Formula; Case; Theory; Remark; E(+1/0) − E_V in terms of the 4H-SiC valence band edge [eV]
C dangling bond (backed by three C, a C on a Si site of the top layer) with added NH2 near the interface of SiO2 on the polar faces of 4H-SiC (model 4); 1.1 Å into the 4H-SiC from interface 1, the Si face, (0001), of 4H-SiC against SiO2; TASK; "one site in one model; a lower structure may be missing; the defect moves or rebonds away from this site; its depth differs with its charge; the same calculation in HSE06 missed its lab check"; 0.30